| Compound | Symmetry | Method | Remark | Heat of formation [eV per atom] |
|---|---|---|---|---|
| Nb₄CN₃ | No. 123 | PBEsol | - | -1.04 |
| TaSiC2 | P-4m2 | PBEsol | - | 0.21 |
| TiCoIr2 | P4mm | PW91 | doubtful: it includes the strain energy of another functional's geometry | -0.22 |
| Al₅ZrTaTi | No. 123 | PBEsol | - | -0.37 |
| Cu₂TaZr | No. 187 | r²SCAN | - | 0.28 |
| ZrHf₂C₂N | No. 107 | LDA | doubtful: it includes the strain energy of another functional's geometry | -1.46 |
| AlCu₂Li | No. 225 | LDA | - | -0.23 |
| ordered Cs₀.₂₅K₀.₇₅F | No. 221 | r²SCAN | doubtful: it includes the strain energy of another functional's geometry | -2.85 |